DFT results

According to PBEsol ΔSCF on r2SCAN+rVV10 geometries, a surface P atom (bonded to H and 3 In; 0.4 Å below the adsorbate-free surface's top heavy atom) beside reacted HCl (split into Cl (on In) and H (on P)) on clean InP(110) (adsorbed at a surface density of 0.68 × 10¹⁴ per cm²) (remark: its lab check passed, but had no case like this; other products may be lower) has a core-level P 2p3/2 binding energy (from the vacuum level of the adsorbate-free surface, calibrated to one measured line) of 134.28 eV and a core-level P 2p3/2 binding-energy shift (relative to the substrate's own line) of 0.77 eV. At the PBEsol ΔSCF on r2SCAN+rVV10 geometries level, a P atom (bonded to 3 H, and to Al of the surface) of intact adsorbed PH3 on non-crystalline Al2O3 carrying 7.2 fluorine atoms per nm² of surface (adsorbed at a surface density of 0.90 × 10¹⁴ per cm²) (remark: its lab check passed, but had no case like this; one small patch, and a learned potential made the glass; the surface is metastable, as it has a lower form) shows a core-level P 2p3/2 binding energy (from the vacuum level of the adsorbate-free surface, calibrated to one measured line) of 138.32 eV.